Calculated properties

| formula | case | functional | length of the new Cl-Al bond in the product [Å] |
|---|---|---|---|
| α-AlF3(01-12) at the hexacoordinated surface site | ligand transfer F* + GeCl4 → Cl* + GeFCl3, which hands Cl to a top Al atom (originally bonded to 6 F), 1.92 nm² cell | r2SCAN+rVV10 | 2.14 |